DFT results

[DD-r2SCAN + one-dimensional multiphonon theory with HSE06 coupling] beta-Ga2O3 (C2/m), Be on Ga's site, on the Ga site with 4 O neighbours at a mean 1.84 Å, net spin 1 μB at charge 0 and 0 μB at charge -1 (remark: the carrier changes its orbital on the way; such values missed their lab check badly, and real capture can be far faster): direct non-radiative multiphonon capture cross-section for electrons at 300 K, defect initially in charge state 0 = 1.4e-22 cm²
[HSE06 + one-dimensional multiphonon theory] α-quartz silica, oxygen vacancy adjacent to germanium incorporated on the silicon sublattice (V_O–Ge_Si), total magnetic moment 1 μB for q = -1 and 0 μB for q = -2 (remark: the same atoms are lower as another defect; the repulsion is overstated; such values missed their lab check badly, and real capture can be far faster): direct non-radiative multiphonon capture cross-section for electrons at 300 K, defect initially in charge state -1 = 3.7e-23 cm², direct non-radiative multiphonon capture cross-section for electrons at 450 K, defect initially in charge state -1 = 5.3e-22 cm², nonradiative electron capture coefficient at 300 K, direct multiphonon emission, for a center initially in charge state -1 = 6.1e-16 cm³/s, local Arrhenius activation energy of the electron-capture cross-section σn at about 300 K, trap charge -1 before capture = 0.19 eV
[DD-r2SCAN + one-dimensional multiphonon theory with HSE06 coupling] zinc-blende GaAs (F-43m), Se on As's site next to a vacancy of As, net spin 0 μB at charge +2 and 1 μB at charge +1 (remark: one charge is never the lowest (negative U); the pair isn't bound at some charges; the carrier changes its orbital on the way; one vibration describes it poorly; from an extrapolated curve; other routes probably dominate; such values missed their lab check badly, and real capture can be far faster): direct non-radiative multiphonon capture cross-section for electrons at 300 K, defect initially in charge state +2 = 2.6e-15 cm²
[DD-r2SCAN + one-dimensional multiphonon theory with HSE06 coupling] zinc-blende gallium phosphide, phosphorus-on-gallium antisite defect (P_Ga), total magnetic moment 0 μB for q = +2 and 1 μB for q = +1 (remark: such values missed their lab check badly, and real capture can be far faster): direct nonradiative multiphonon hole capture cross section at T = 300 K, initial charge state +1 = 1.9e-18 cm²
[HISS + one-dimensional multiphonon theory with HSE06 coupling] tetragonal HfSiO₄ (hafnium silicate) (I4₁/amd, tetragonal), cobalt incorporated on the hafnium sublattice (Co_Hf), total magnetic moment 5 μB for q = 0 and 4 μB for q = -1 (remark: the carrier moves to other atoms on the way, and a lower barrier may exist; near or past the s-wave limit, so it only shows fast capture; such values missed their lab check badly, and real capture can be far faster): direct nonradiative multiphonon hole capture cross section at T = 300 K, initial charge state -1 = 2.7e-14 cm²
[HSE06 + one-dimensional multiphonon theory] diamond cubic Si (Fd-3m), S on Si's site next to Sb on Si's site, net spin 0 μB at charge +1 and 1 μB at charge 0 (remark: it has rearranged away from the named sites; depends on the cell's size; from an extrapolated curve; near or past the s-wave limit, so it only shows fast capture; depends on where the coupling is taken; such values missed their lab check badly, and real capture can be far faster): direct non-radiative multiphonon capture cross-section for electrons at 300 K, defect initially in charge state +1 = 2.5e-13 cm², direct non-radiative multiphonon capture cross-section for electrons at 150 K, defect initially in charge state +1 = 4.5e-13 cm², direct non-radiative multiphonon capture cross-section for electrons at 450 K, defect initially in charge state +1 = 1.8e-13 cm², nonradiative electron capture coefficient at 300 K, direct multiphonon emission, for a center initially in charge state +1 = 5.2e-06 cm³/s, local Arrhenius activation energy of the electron-capture cross-section σn at about 300 K, trap charge +1 before capture = -0.02 eV
[DD-r2SCAN + one-dimensional multiphonon theory with HSE06 coupling] HfZrO₄ (HZO) (Pc, monoclinic), nitrogen at an interstitial site (Nᵢ), net magnetization 1 μB (q = +2), 0 μB (q = +1), metastable geometry for q = +1 (remark: from an extrapolated curve; other routes probably dominate; such values missed their lab check badly, and real capture can be far faster): direct non-radiative multiphonon capture cross-section for electrons at 300 K, defect initially in charge state +2 = 6.5e-24 cm²
[HISS + one-dimensional multiphonon theory with HSE06 coupling] zinc-blende ZnSe (F-43m), interstitial H, net spin 1 μB at charge 0 and 0 μB at charge -1 (remark: one charge is never the lowest (negative U); one vibration describes it poorly; from an extrapolated curve; other routes probably dominate; such values missed their lab check badly, and real capture can be far faster): direct nonradiative multiphonon hole capture cross section at T = 300 K, initial charge state -1 = 1.1e-15 cm²
[r2SCAN + one-dimensional multiphonon theory with HSE06 coupling] wurtzite ZnO (P63mc), N on O's site next to interstitial H, net spin 1 μB at charge +3 and 0 μB at charge +2 (remark: one charge is never the lowest (negative U); the pair isn't bound at some charges; one charge would lose its carrier to a band; from an extrapolated curve; other routes probably dominate; such values missed their lab check badly, and real capture can be far faster): direct non-radiative multiphonon capture cross-section for electrons at 300 K, defect initially in charge state +3 = 3.6e-18 cm²
[r2SCAN + one-dimensional multiphonon theory with HSE06 coupling] diamond-cubic Ge (Fd-3m), P on Ge's site next to P on Ge's site, net spin 0 μB at charge +2 and 1 μB at charge +1 (remark: the pair isn't bound at some charges; one charge would lose its carrier to a band; the carrier changes its orbital on the way; from an extrapolated curve; other routes probably dominate; such values missed their lab check badly, and real capture can be far faster): direct nonradiative multiphonon hole capture cross section at T = 300 K, initial charge state +1 = 2.7e-23 cm²
[HSE06 + one-dimensional multiphonon theory] wurtzite aluminum nitride, antimony incorporated on the nitrogen sublattice (Sb_N), total magnetic moment 3 μB for q = +3 and 2 μB for q = +2 (remark: the spin is unsure; other routes probably dominate; the repulsion is overstated; such values missed their lab check badly, and real capture can be far faster): direct nonradiative multiphonon hole capture cross section at T = 300 K, initial charge state +2 = 1.6e-22 cm², direct nonradiative multiphonon hole capture cross section at T = 150 K, initial charge state +2 = 3.6e-24 cm², direct nonradiative multiphonon hole capture cross section at T = 450 K, initial charge state +2 = 9.5e-22 cm², Cp (300 K, direct multiphonon capture, defect charge q = +2 before capture) = 1.5e-15 cm³/s, Ea of the hole-capture cross-section σp(T) around 300 K (initial charge state q = +2) = 0.12 eV
[HISS + one-dimensional multiphonon theory with HSE06 coupling] anatase titanium dioxide (I4₁/amd, tetragonal), nitrogen incorporated on the oxygen sublattice (N_O), net magnetization 1 μB (q = +6), 0 μB (q = +5), metastable geometry for q = +5 (remark: it has rearranged away from the named sites; one charge is never the lowest (negative U); an unsure charge correction; the host also self-traps holes; such values missed their lab check badly, and real capture can be far faster): direct nonradiative multiphonon hole capture cross section at T = 300 K, initial charge state +5 = 7.1e-19 cm²